orthorhombic NaO4Cl (Cmcm), (001) surface, 3.6 Å film by PET-OMat-S (machine-learned potential) → surface energy 0.14 J m⁻²